{"compound": "homogeneous gas reaction in which TaH2Br3 and AlH3 swap ligands to yield TaH3Br2 and AlH2Br", "method": "r2SCAN-D4//ωB97X-D3(BJ)", "remark": "not checked against measurements", "enthalpy of reaction at 298 K [kJ mol⁻¹]": -1.0}
{"compound": "shorted Hf0.5Zr0.5O2-based FeCAP (Pca21 phase, (111) orientation) with Ir(111) electrodes", "system": "6 cation planes thick, ordered alloy, fcc Ir strained to fit the film, abrupt single-domain model, polarization counted from cubic fluorite, with 1/2 O removed and 1/2 N added for each outermost cation at its top interface, at the top electrode", "method": "RPBE on r2SCAN+rVV10 geometries", "remark": "the same calculation in r2SCAN+rVV10 missed its lab check; includes any change in the interface's bonding", "switching-induced shift of the electron injection barrier (P away from minus toward the electrode) [eV]": 0.22}
{"compound": "BiSbTe3", "space_group": "P2/m", "system": "Ge_Te, ordered alloy, 2n site, 1 Sb + 2 Bi nearest neighbours at a mean 3.04 Å", "method": "DD-RSH-CAM", "remark": "an unsure finite-size correction; spin-orbit coupling matters here, and is left out; this method missed its lab check", "transition level ε(2-/0) measured from the VBM [eV]": 0.02, "transition level ε(2-/0) measured down from the CBM [eV]": 0.45}
{"compound": "nickel monosilicide", "space_group": "Pnma", "system": "iodine trapped by the nickel vacancy, I coordination: 5 Ni + 4 Si, one Si atom shifted from Si site to Ni site", "method": "RPBE on rescaled r2SCAN geometries", "remark": "not checked against measurements; the lowest interstitial has a host atom off its site, which may take a high barrier to reach; the small cell strains the interstitial, raising its energy", "Eb of interstitial I to the vacancy (no ZPE, Eb > 0 for attraction) [eV]": 2.05, "trapping energy of interstitial iodine at the vacancy (positive if trapping is favourable, including r2SCAN zero-point energy) [eV]": 2.05}
{"compound": "H-elimination step cyclo[C(CH2CH3)(O)CHCHCHCH]* → cyclo[C(CH2CH3)(O)CHCCHCH]* + H* on an Ir(100) slab", "method": "RPBE//rev-vdW-DF2", "remark": "not checked against measurements", "reaction energy at infinite separation of the adsorbed species [eV]": 0.40}
{"compound": "wurtzite Al0.67Sc0.33N(0001) film sandwiched between two Mo(110) electrodes under short-circuit boundary conditions", "system": "8 cation planes thick, ordered alloy with zigzag chains of the rarer cation, bcc Mo strained to fit the film, abrupt single-domain model, with Pt in place of the metal of the electrode's first plane at its top interface", "method": "RPBE on r2SCAN+rVV10 geometries", "remark": "not checked against measurements; an electrode reconstructed; such voltages were far off in lab checks, mostly with the wrong sign", "built-in bias from the top-minus-bottom electron barrier difference at zero electric displacement [V]": 0.51}
{"compound": "Al(N(CH3)2)I2* ⟶ AlI2* + N(CH3)2* over the Al termination of D023-type ZrAl3(110)", "method": "r2SCAN+rVV10//rev-vdW-DF2", "remark": "the same calculation in rev-vdW-DF2 missed its lab check", "activation energy from the adsorbed reactant [eV]": 0.73, "saddle-point energy with respect to the gaseous reactant [eV]": -2.23}
{"compound": "aqueous cleavage of the Hf-O bond of Hf(OH)3-OAl(OH)2(H2O) (a cluster model of doped or mixed HfO2) by F⁻", "system": "3 additional explicit water molecules, 1 M etchant, pathway in which the metal first binds the incoming group", "method": "LC-ωPBE-D3(BJ)/SMD//B3LYP-D4", "remark": "this method missed its lab check; the metal has fewer neighbors than in many solids, so may react far more easily than its film; the metal may hold too few waters; ωB97M-V's barriers on metals are below measured ones; forms with a further bridge, which can be much lower, were left out", "Gibbs free energy of activation ΔG‡ at 25 °C for the greatest climb from the reactants or any previously reached minimum [kJ mol⁻¹]": 54.1, "log10 of the per-bond transition state theory rate in s⁻¹ at 25 °C in 1 M etchant": 3.3}